First-principles data

[r2SCAN+rVV10] NNb4P3 (No. 194): formation energy per atom = -1.1 eV/atom
[r2SCAN meta-GGA] OScSr (No. 63): V/N = 27 Å³ per atom
[r2SCAN+rVV10] O3SnW (No. 148): formation energy per atom = -1.8 eV/atom
[r2SCAN meta-GGA] CoTeO4 (P21/c): bulk elastic modulus = 167 GPa